Calculated properties

| Formula | Space group | Method | Result |
|---|---|---|---|
| Nb-Ir-Cu-Al compound NbIrCuAl | P4<sub>2</sub>/mmc | OFR2 | near-Fermi-level density of states (DOS, window half-width ≈ 0.2 eV) 0.540 states/eV per atom |
| Mg-Pd-Ag compound MgPd<sub>4</sub>Ag<sub>4</sub> | I4/mmm | mTASK | computed energy band gap 0.00 eV |